crystal & symmetry & case & functional & remark & result \\
\hline
K2PtC2 & P-3m1 & (11-20) surface, 10.2 Å film & r2SCAN & - & average distance from each atom to its closest neighbor 2.028 Å; film thickness t from the outermost nuclear positions 7.711 Å; minimum interatomic distance 1.262 Å \\
Ga2AlNAs2 & Imm2 & (010) slab, 5.7-Å-thick slab & HSE06 & doubtful: the step to a band edge, which was taken from another method's bands, may not hold here & computed band-gap energy 0.00 eV \\
TiSnSe4 & P3m1 & neutral antisite selenium on the tin sublattice (Se_Sn), supercell size: 24 atoms & HSE06 & - & computed max. energy gap near EF 0.476 eV; computed HOMO-LUMO gap 0.476 eV \\
ordered AlSb0.25As0.75 & P-42m & neutral antisite aluminum on the arsenic sublattice (Al_As) (site 2 of 2), referenced to the elemental phases, 64 atoms per supercell, biaxial ε∥ = +1.5% in (001) & PET-OMat-S (machine-learned potential) & - & defect formation energy 3.00 eV \\